Simulation summary

Q: What does SevenNet-l3i5+D3(BJ) (machine-learned potential) give for Y2LuScO6 (P21/c)?
A: The bulk modulus is 161 GPa.

Q: What does DFT (PBEsol) give for La4Pd2Ag5 (P2/m)?
A: The bulk modulus is 69 GPa.

Q: What does SevenNet-l3i5 (machine-learned potential) give for orthorhombic Pt₃ZnPbSb (Amm2, No. 38)?
A: The bulk modulus is 92 GPa.

Q: What does DFT (PBEsol) give for monoclinic Sr₂Cu (C2/m, No. 12)?
A: The bulk modulus is 17 GPa.

Q: What does DFT (PBEsol) give for trigonal MgYNi₂Si₂ (P-3m1, No. 164)?
A: The bulk modulus is 121 GPa.

Q: What does PET-OMAD-S (machine-learned potential) give for monoclinic Na₂CdSiSe₃S (Cm, No. 8)?
A: The bulk modulus is 28 GPa.

Q: What does EAM (force field) give for FeNi6 (R-3)?
A: The bulk modulus is 206 GPa.

Q: What does MACE-MPA-0 (machine-learned potential) give for trigonal SrRuAlO₆ (P312, No. 149)?
A: The bulk modulus is 85 GPa.